Simulation summary

compound; system; theory; remark; result
the gas-phase dissociation TaH2Cl2 → TaH2Cl + Cl; -; PBE0-D3(BJ)//ωB97X-D3(BJ); not checked against measurements; bond dissociation energy at 0 K 4.99 eV
gas-phase ion-pair formation e⁻ + WF5(OtBu) → WF4(OtBu)⁺ (as loosely held pieces) + F⁻ + e⁻; -; B2GP-PLYP-D3(BJ)//ωB97X-D3(BJ); not checked against measurements; thermochemical threshold energy at 0 K 8.60 eV
the gas-phase dissociation AlBrI2⁺ → AlBrI + I⁺; -; ωB97M-V//ωB97X-D3(BJ); not checked against measurements; dissociation energy at 0 K 4.16 eV
dimer-reconstructed Si0.5Ge0.5(100) bearing OH on Si and H on Ge in all dimers, in an alternating left-right pattern along the row; "O atom (in C5H8O2; bonded to H and C; donating an H bond to O) of reacted acetylacetone (enol) (inserted into a surface Ge-Si bond), areal coverage of 0.82 per square nanometer"; HSE06 ΔSCF on r²SCAN+rVV10 geometries; "one random arrangement of the alloy; other products may be lower"; core-level O 1s binding energy (from the vacuum level of the adsorbate-free surface, calibrated to one measured line) 537.30 eV
gas-phase reaction AlMe2(CF3) → AlMe2 + CF3; -; CCSD(T)//PBE0-D3(BJ); not checked against measurements; bond dissociation enthalpy at 298 K 345.8 kJ/mol
first-formed intermediate in the aqueous reaction of NH2O⁻ with the SiGe model cluster Ge(SiH3)(OH)2-SiH3 that breaks the germanium–silicon bond; "3 further explicit waters, etchant at 1 mol/L, associative path; at this point: adduct"; ωB97M-V/SMD//B3LYP-D4; -; "Ge-Si Wiberg bond order (bond to the leaving group) 0.93; intrinsic atomic orbital charge on the central Ge 0.86 e; intrinsic atomic orbital charge on the leaving Si 0.38 e"
two-atom system of uncharged He and Co in free space; lowest state found, V(r)/(Z_1Z_2e²/4πε_0r); scalar-relativistic r²SCAN; not checked against measurements; "screening function (0.25 Å apart) 0.244; screening function (0.3 Å apart) 0.190; screening function (0.35 Å apart) 0.148; screening function (0.4 Å apart) 0.117"
gaseous tetrakis(tert-butoxo)hafnium (Hf(OtBu)4); Hf atom (bonded to 4 O), one molecule in free space; HSE06 ΔSCF on r²SCAN+rVV10 geometries; "its lab check passed, but lacked some of these elements; its calibration, in a metal, may not carry over; less sure for a transition metal in a compound"; core-level Hf 4f7/2 binding energy (from the vacuum level, calibrated to one measured line) 21.09 eV